First-principles data

With LAK ΔSCF on r2SCAN geometries, we obtain for an O atom (neighbours Ga at 2.04 Å (which has 5 O), In at 2.19 Å (4 O), In at 2.20 Å (4 O), In at 2.21 Å (5 O); 2.54 Å from the defect) at an O vacancy with one H 2.5 Å away (charge -1; as H on metal; the missing O was bonded to 4 In; the metals nearest to the vacant site are In at 1.9 Å, In at 2.0 Å, In at 2.0 Å, In at 2.4 Å and In at 3.7 Å) in amorphous InGaZnO_x (In/Ga/Zn molar ratio 4/1/1) (remark: not checked against measurements; a learned potential made the glass; the structure isn't a minimum in HSE06; it may ionize in a larger cell; metals trap two of the electrons, and in HSE06 such forms are almost never as stable as charge +1; includes a lasting rearrangement of the glass; without the cell's charged background, about 0.2 eV higher per unit of positive charge) a core-level O 1s binding-energy shift (relative to its element's mean in the defect-free film) of 0.13 eV.